{"formula": "Y2Ni4AlGe3", "sg": "No. 115", "case": "+1.5% uniaxial deformation along [100]", "xc": "HSE06", "DOS within ~0.2 eV of EF [states/eV per atom]": 0.432, "strain-induced change in total energy [meV atom⁻¹]": 1.442, "σ_uniaxial (tensile > 0) [GPa]": 2.157}